NbVC2 (space group No. 166) | r2SCAN meta-GGA | cell volume per atom: 10 A^3/atom
ScCoGa (space group No. 189) | r2SCAN meta-GGA | cell volume per atom: 15 A^3/atom
Ca3Cu2In4 (space group No. 12) | r2SCAN meta-GGA | cell volume per atom: 24 A^3/atom
Ca2NiIrSn2 (space group Ibam) | r2SCAN meta-GGA | cell volume per atom: 23 A^3/atom
LaAg2Sn2 (space group No. 11) | r2SCAN meta-GGA | cell volume per atom: 25 A^3/atom
Ba2PoO5 (space group No. 15) | r2SCAN meta-GGA | cell volume per atom: 17 A^3/atom
Cu5Ge4 (space group No. 5) | r2SCAN meta-GGA | cell volume per atom: 15 A^3/atom
Ba3MgPa2O9 (space group P-3m1) | r2SCAN meta-GGA | cell volume per atom: 16 A^3/atom